Computed values

O-precovered Ru(0001) (0.25 ML, hcp sites, 2×2), surface Ru atom (bonded to 9 Ru, and to Cl of the adsorbate; 1.2 Å below the adsorbate-free surface's top heavy atom; one of 5 alike) beside reacted TiCl4 (split into Cl3Ti (on O and Ru) and Cl (on Ru)), surface concentration Γ = 0.99 nm⁻²; RPBE ΔSCF on r2SCAN+rVV10 geometries (remark: its lab check passed, but had no case like this; other products may be lower); binding energy of the Ru 3d5/2 photoemission line (zero at the Fermi level, calibrated using one measured line) 279.75 eV; Ru 3d5/2 CLS relative to the substrate component -0.25 eV